{"formula": "thermally activated atomic layer deposition of TiSi2 on (111)-oriented, silicon-terminated C54-TiSi2 via consecutive TiI4, Si2Cl6 and H2 exposures", "case": "doses: 10 Pa for 2 s then 100 Pa for 10 s then 100 Pa for 10 s, with 5 s purges", "xc": "a mean-field microkinetic model on rev-vdW-DF2 (worse than guessing on published processes)", "remark": "this model missed its lab check; saturation is unsure, as dense layers rebuild the surface; self-limited growth", "net Si growth per cycle (300 °C) [atoms/nm²]": 0.31, "net Ti growth per cycle (300 °C) [atoms/nm²]": 0.22}
{"formula": "W(C6H6)2/SiH4 thermal ALD of WSi2 (W(C6H6)2 dosed first) on Si-terminated t-WSi2(112) (t = tetragonal)", "case": "doses: 10 Pa for 2 s then 100 Pa for 10 s, with 5 s purges", "xc": "a mean-field microkinetic model on optB88-vdW//rev-vdW-DF2 (worse than guessing on published processes)", "remark": "this model missed its lab check; the model has no sink for the precursor's carbon, so any that stays limits growth; saturation is unsure, as dense layers rebuild the surface; no growth of WSi2, with solid SiC favoured; that may be false, as this functional puts deposition too far uphill", "net Si growth per cycle (300 °C) [atoms/nm²]": 0.00, "net W growth per cycle (300 °C) [atoms/nm²]": 0.00, "net Si growth per cycle (400 °C) [atoms/nm²]": 0.00, "net W growth per cycle (400 °C) [atoms/nm²]": 0.00}
{"formula": "thermal ALD, film: TaSi2, starting surface: TaSi2(10-12), Si-terminated, pulse sequence: TaI5, SiCl4, H2", "case": "doses: 10 Pa for 2 s then 100 Pa for 10 s then 100 Pa for 10 s, with 5 s purges", "xc": "a mean-field microkinetic model on optB88-vdW//rev-vdW-DF2 (worse than guessing on published processes)", "remark": "this model missed its lab check; growth from the precursor alone may be false; etching; that may be false, as this functional puts deposition too far uphill", "net Si growth per cycle (300 °C) [atoms/nm²]": -0.83, "net Ta growth per cycle (300 °C) [atoms/nm²]": -0.41}